BaMg(SeO4)2 (R-3), electrons / HSE06 + spin-orbit coupling / S (300 K, doping 1e+18 cm⁻³): -409 uV/K / S (300 K, doping 1e+19 cm⁻³): -218 uV/K / S (300 K, doping 1e+20 cm⁻³): -71 uV/K
Ti2Ni2AlSb (I-42d, tetragonal), electron transport / HSE06 + spin-orbit coupling / S (300 K, doping 1e+18 cm⁻³): -535 uV/K / S (300 K, doping 1e+19 cm⁻³): -341 uV/K / S (300 K, doping 1e+20 cm⁻³): -170 uV/K / S (300 K, doping 1e+21 cm⁻³): -46 uV/K
xenotime yttrium orthophosphate (I41/amd, tetragonal), hole transport / HSE06 + spin-orbit coupling / S (300 K, doping 1e+18 cm⁻³): 667 uV/K / S (300 K, doping 1e+19 cm⁻³): 469 uV/K / S (300 K, doping 1e+20 cm⁻³): 276 uV/K / S (300 K, doping 1e+21 cm⁻³): 126 uV/K
SmCuO2 (R-3m, rhombohedral), hole transport / r²SCAN + spin-orbit coupling / S (300 K, doping 1e+18 cm⁻³): 736 uV/K / S (300 K, doping 1e+19 cm⁻³): 539 uV/K / S (300 K, doping 1e+20 cm⁻³): 352 uV/K / S (300 K, doping 1e+21 cm⁻³): 199 uV/K
AgMgInF6 (P42nm, tetragonal), hole transport / HSE06 + spin-orbit coupling / S (300 K, doping 1e+18 cm⁻³): 813 uV/K / S (300 K, doping 1e+19 cm⁻³): 614 uV/K / S (300 K, doping 1e+20 cm⁻³): 415 uV/K / S (300 K, doping 1e+21 cm⁻³): 212 uV/K
BaPt(PO4)2 (C2/m), electrons / HSE06 + spin-orbit coupling / S (300 K, doping 1e+18 cm⁻³): -692 uV/K / S (300 K, doping 1e+19 cm⁻³): -494 uV/K / S (300 K, doping 1e+20 cm⁻³): -298 uV/K / S (300 K, doping 1e+21 cm⁻³): -116 uV/K
TlYS2 (R-3m, rhombohedral), hole transport / r²SCAN + spin-orbit coupling / S (300 K, doping 1e+18 cm⁻³): 375 uV/K / S (300 K, doping 1e+19 cm⁻³): 188 uV/K / S (300 K, doping 1e+20 cm⁻³): 58 uV/K
Li8N2Te (I41md, tetragonal), electron transport / HSE06 + spin-orbit coupling / S (300 K, doping 1e+18 cm⁻³): -591 uV/K / S (300 K, doping 1e+19 cm⁻³): -393 uV/K / S (300 K, doping 1e+20 cm⁻³): -202 uV/K / S (300 K, doping 1e+21 cm⁻³): -57 uV/K
xenotime-type holmium orthoarsenate, hole transport / HSE06 / S (300 K, doping 1e+18 cm⁻³): 747 uV/K / S (300 K, doping 1e+19 cm⁻³): 549 uV/K / S (300 K, doping 1e+20 cm⁻³): 354 uV/K / S (300 K, doping 1e+21 cm⁻³): 177 uV/K
InTiSbO6 (P-31c, trigonal), electron transport / r²SCAN + spin-orbit coupling / S (300 K, doping 1e+18 cm⁻³): -519 uV/K / S (300 K, doping 1e+19 cm⁻³): -332 uV/K / S (300 K, doping 1e+20 cm⁻³): -198 uV/K / S (300 K, doping 1e+21 cm⁻³): -122 uV/K
Ti3SnO8 (Immm), electrons / r²SCAN + spin-orbit coupling / S (300 K, doping 1e+18 cm⁻³): -558 uV/K / S (300 K, doping 1e+19 cm⁻³): -363 uV/K / S (300 K, doping 1e+20 cm⁻³): -189 uV/K / S (300 K, doping 1e+21 cm⁻³): -69 uV/K
NaCl-type holmium bismuthide, hole transport / r²SCAN + spin-orbit coupling (remark: The undoped crystal's own electrons and holes change the coefficient by 10 μV/K or more up to 10²¹ per cm³ at 300 K, up to 10²¹ at 600 K and up to 10²¹ at 900 K, and the second set's often at heavier doping and lower temperature too. Those values, of which some even have their sign reversed, hang on the overlap, and on giving electrons and holes the same relaxation time. r2SCAN can close a real gap. In the DFT code and without spin-orbit coupling, HSE06 gives these bands no gap) / S (300 K, doping 1e+18 cm⁻³): -6 uV/K / S (300 K, doping 1e+19 cm⁻³): -6 uV/K / S (300 K, doping 1e+20 cm⁻³): -6 uV/K / S (300 K, doping 1e+21 cm⁻³): -1 uV/K
La3BiTe3 (R-3, rhombohedral), hole transport / HSE06 + spin-orbit coupling / S (300 K, doping 1e+18 cm⁻³): 484 uV/K / S (300 K, doping 1e+19 cm⁻³): 291 uV/K / S (300 K, doping 1e+20 cm⁻³): 127 uV/K / S (300 K, doping 1e+21 cm⁻³): 18 uV/K
Ca3GaAs3 (Pnma, orthorhombic), hole transport / r²SCAN + spin-orbit coupling (remark: The undoped crystal's own electrons and holes change the coefficient by 10 μV/K or more up to 10¹⁹ per cm³ at 900 K, and the second set's often at heavier doping and lower temperature too. Those values hang on the gap, and on giving electrons and holes the same relaxation time. r2SCAN usually makes a gap too narrow. HSE06 gives these bands a gap of 0.95 eV) / S (300 K, doping 1e+18 cm⁻³): 381 uV/K / S (300 K, doping 1e+19 cm⁻³): 198 uV/K / S (300 K, doping 1e+20 cm⁻³): 85 uV/K / S (300 K, doping 1e+21 cm⁻³): 13 uV/K
Bi2Se2S (R-3m, rhombohedral), electron transport / HSE06 + spin-orbit coupling / S (300 K, doping 1e+18 cm⁻³): -204 uV/K / S (300 K, doping 1e+19 cm⁻³): -85 uV/K / S (300 K, doping 1e+20 cm⁻³): -39 uV/K
AgZn2BO4 (I-42m), electrons / r²SCAN + spin-orbit coupling (remark: The undoped crystal's own electrons and holes change the coefficient by 10 μV/K or more up to 10¹⁸ per cm³ at 900 K, and the second set's often at heavier doping and lower temperature too. Those values hang on the gap, and on giving electrons and holes the same relaxation time. r2SCAN usually makes a gap too narrow. HSE06 gives these bands a gap of 2.09 eV) / S (300 K, doping 1e+18 cm⁻³): -341 uV/K / S (300 K, doping 1e+19 cm⁻³): -158 uV/K / S (300 K, doping 1e+20 cm⁻³): -45 uV/K